First-principles data

r2SCAN+rVV10 predicts that tricarbonyl(1,3-cyclohexadiene)ruthenium adsorbed on a full inhibitor layer of butylphosphonic acid (bound by BuPO3H2 → PC4H10O3* + ½ H2; 5.6 per nm²) on pristine (100) surface of TiN (in-plane cell area 1.78 nm²) (remark: not checked against measurements; its electronic state is in doubt) has a ΔE_ads for the molecularly adsorbed state (negative = stable) of -0.37 eV.

r2SCAN ΔSCF on r2SCAN+rVV10 geometries gives a C atom (bonded to H, C and S, and to 2 Mo of the surface) of intact adsorbed thiophene on Mo(110) (clean surface) (areal coverage of 0.89 per square nanometer) (remark: its lab check passed, but had no case like this; at best metastable, as a reacted form is lower) a C 1s core-level binding energy (CLBE, Fermi-level reference, aligned to one measured peak) of 284.84 eV.